Calculated properties

Within r2SCAN meta-GGA, MgAl2O4 in Fd-3m (spinel structure, in shear on (111) along [11-2], other stresses relaxed) (remark: past the first instability in r2SCAN) is found to have a shortest Mg-O distance (among the unstrained crystal's neighbours, at the highest stress) of 1.96 Å, a longest Mg-O distance (among the unstrained crystal's neighbours, at the highest stress) of 2.30 Å, a shortest Al-O distance (among the unstrained crystal's neighbours, at the highest stress) of 1.73 Å and a longest Al-O distance (among the unstrained crystal's neighbours, at the highest stress) of 2.21 Å.